First-principles data

When Rb2KTlCl4 (rubidium potassium thallium chloride) (P2/m) is calculated with PET-OMat-S (machine-learned potential), the lowest optical phonon at the zone centre (negative if imaginary) is 32.59 cm⁻¹.
When Al2CO (R-3m) (+0.75% biaxial strain in the (10-10) plane) is calculated with r2SCAN, the calculated smallest direct gap is 1.105 eV.
We ran PET-OMat-S (machine-learned potential) on Li2Ba2ZrSeS4 (C2/m) and found that its transverse speed of sound in a polycrystal is 2.551 km/s and its elastic Debye temperature is 288.2 K.
When SrMgZn2Ga intermetallic (Imm2) is calculated with r2SCAN, the lattice constant a is 4.380 Å, the lattice constant b is 4.456 Å, the lattice constant c is 11.21 Å, the density is 4.742 g/cm³ and the mean distance to the nearest neighbour is 2.757 Å.
We ran PBEsol on BaScAl intermetallic (I4/mmm) and found that its bulk modulus is 31 GPa.
We ran WC on NaLiAu2F8 (sodium lithium gold fluoride) (C2/m) and found that its calculated band gap is 1.69 eV.
We ran WC on KSc2BiO6 (potassium scandium bismuth oxide) (R3) (at 8 GPa) and found that its volume is 12.6 Å³ per atom.
We ran PBEsol on SrGeSO6 (P312) and found that its elastic constant C33 is 167.3 GPa, its elastic constant C44 is 49.52 GPa, its Poisson's ratio (Hill average) is 0.283, its longitudinal speed of sound in a polycrystal is 6.885 km/s, its transverse speed of sound in a polycrystal is 3.787 km/s and its elastic Debye temperature is 553.3 K.
We ran HSE06 on Zn3IrAu2 intermetallic (P4/mmm) and found that its lowest optical phonon at the zone centre (negative if imaginary) is 51.10 cm⁻¹.
When Sc2ZrIn (Pmm2) is calculated with r2SCAN, the resistivity at 300 K is 46.3 μΩ cm.
We ran WC on gamma′-trinickel aluminide (+2.4% (110) biaxial strain) and found that its density of states within about 0.2 eV of the Fermi level is 0.965 states/eV per atom and its mean Fermi velocity is 2.278 10⁵ m/s.
When CaZn2 intermetallic (Imma) is calculated with MACE-MPA-0 (machine-learned potential), the volume is 21.2 Å³ per atom.
When Ga2AlAs3 (C222) is calculated with r2SCAN (remark: without LO-TO splitting), the top optical phonon is 369 cm⁻¹.
When As4Se3 (R-3m) (+1.5% uniaxial strain along [1-100]) is calculated with r²SCAN+D3(BJ) (remark: without LO-TO splitting), the top optical phonon is 283 cm⁻¹.
When Mg2Cd3Se3Te2 (R3m) (uniaxial [0001] strain of -2.4%) is calculated with HSE06, the lowest optical phonon at the zone centre (negative if imaginary) is 23.64 cm⁻¹.
We ran r2SCAN on ZnBi2TiO6 (R3) (remark: doubtful: two programs disagree under PBEsol; without LO-TO splitting) and found that its top optical phonon is 693 cm⁻¹.
We ran HISS+SOC on Ga2Al3As5 (gallium aluminum arsenide) (Cm) (at 4 GPa) and found that its calculated band gap is 2.14 eV.
When CsCuC2 (cesium copper carbide) (P42/mmc) (uniaxial [110] strain of +0.75%) is calculated with HSE06+BSE, the binding energy of the lowest direct exciton is 0.712 eV.
When SnSi3 (tin silicide) (Fmm2) is calculated with r2SCAN, the calculated band gap is 0.29 eV.
We ran PET-MAD-S 1.6 (machine-learned potential) on Sn3Si4Ge7 (R3m) and found that its elastic constant C44 is 31.12 GPa, its Poisson's ratio (Hill average) is 0.267, its Vickers hardness (empirical estimate) is 5.293 GPa, its longitudinal speed of sound in a polycrystal is 4.826 km/s, its transverse speed of sound in a polycrystal is 2.720 km/s and its elastic Debye temperature is 310.4 K.
We ran r2SCAN on Mg2TeS (P-4m2) and found that its density is 3.126 g/cm³, its mean distance to the nearest neighbour is 2.564 Å, its mean distance from Te to its 4 nearest neighbours is 2.748 Å and its mean distance from S to its 4 nearest neighbours is 2.502 Å.
We ran rMS-RPBEl on MgGeN2 (magnesium germanium nitride) (P3m1) and found that its volume is 12.3 Å³ per atom.
We ran PBEsol on Ta2MoCu6Al3 (Cmmm) and found that its calculated band gap is 0.00 eV.
When In4P2AsSb (P3m1) (-3% (0001) biaxial strain) is calculated with r2SCAN (remark: without LO-TO splitting), the top optical phonon is 330 cm⁻¹.
We ran PBEsol on CsLiZnF6 (P312) and found that its energy of formation is -2.00 eV per atom.
We ran r2SCAN on Y3AgAu2Cu3In3 (Imm2) and found that its mean distance from Au to its 8 nearest neighbours is 2.938 Å.
We ran PET-OMat-S (machine-learned potential) on Ca4Zn4SiGe3 (Imm2) and found that its highest zone-centre vibration of the computed cell is 298.7 cm⁻¹ and its energy of mixing from CaZnSi and CaZnGe in the P63/mmc structure is 0.716 meV/atom.
We ran PBEsol on Y2Pt3PdZn2 (P3m1) and found that its lowest optical phonon at the zone centre (negative if imaginary) is 60.10 cm⁻¹, its resistivity from phonons at 300 K (in the basal plane) is 13.49 μΩ cm, its resistivity from phonons at 300 K (along c) is 20.76 μΩ cm, its electron-phonon coupling constant λ is 0.240 and its electrons' mean free path at 300 K is 10.66 nm.
When Bi2Te2SeS (P-1) is calculated with PBEsol (remark: without LO-TO splitting), the top optical phonon is 257 cm⁻¹.
We ran PET-OMAD-S (machine-learned potential) on LuMoO4Br (P-1) and found that its lowest optical phonon at the zone centre (negative if imaginary) is 48.58 cm⁻¹.
When Na3AuTe2 (sodium gold telluride) (R-3c) is calculated with WC (remark: without LO-TO splitting), the top optical phonon is 197 cm⁻¹.
We ran MACE-MPA-0 (machine-learned potential) on AgTlSe2 (R-3m) and found that its elastic constant C44 is 23.31 GPa, its Poisson's ratio (Hill average) is 0.341, its longitudinal speed of sound in a polycrystal is 3.146 km/s, its transverse speed of sound in a polycrystal is 1.544 km/s and its elastic Debye temperature is 179.4 K.